DFT results

crystal  space group  method  remark  elastic constant C11 [GPa]  elastic constant C12 [GPa]  elastic constant C44 [GPa]
TaMg  Pm-3m  DFT (PBE)  doubtful: the cell is unstable against strain in DFT  74.54  124.6  86.21